Computed values

[evGW@r2SCAN] NaNCO (space group No. 160): calculated band gap = 8.81 eV
[HSE] In2GaAlN4 (space group No. 44), +2% (001) biaxial strain, out-of-plane dimension fixed: calculated band gap = 1.23 eV